Calculated properties

Formula & Symmetry & Case & Theory & Calculated E_g [eV] & measured \\
\hline
orthorhombic Sc2Fe2Al & Immm, no. 71 & - & r²SCAN & 0.0 & - \\
tetragonal K2Li2SeTe & P4mm, no. 99 & - & vdW-DF3-opt1 & 2.5 & - \\
trigonal SiGe & P3m1, no. 156 & - & LDA & 0.4 & Si0.5Ge0.5 (alloy, amorphous): optical gap 1.43 eV (film, hydrogenated a-Si,Ge:H, about 50 at.% Ge, magnetron sputtered, Tauc plot) \\
RbKC2O2 & Cmcm & - & DD-r2SCANH & 5.2 & - \\
ScSb3Se4Te2 & - & freestanding sheet, uniaxial strain of +3% in the sheet plane, transverse to the shortest primitive vector, no Poisson relaxation & PBEsol & 0.7 & - \\
orthorhombic Ni3AgCu2Al2 & Pmmm, no. 47 & - & LDA & 0.0 & - \\
MgCd2Zn2O5 & Cm & - & AM05 & 0.5 & - \\
triclinic silicon telluride (Si2Te3) & P1, no. 1 & - & WC & 0.0 & Si2Te3 (P-31c): band gap 2.2 eV \\